Crystal, Case, Theory, Remark, ¹⁷O quadrupole coupling constant (C_Q) [MHz], EFG asymmetry parameter η
low-density a-InGaZnO4 (ρ = 4.75 g/cm³), "O atom (bonded to 1 Ga and 2 Zn; 3.00 Å from the defect) at interstitial H (charge -1; as H on metal; nearest metals Ga at 1.6 Å, In at 2.3 Å, Zn at 2.7 Å, Ga at 3.0 Å and Ga at 3.0 Å)", r2SCAN meta-GGA, such values missed their lab check; a learned potential made the glass; usually not the lowest form at this charge; includes a lasting rearrangement of the glass, 4.71, 0.23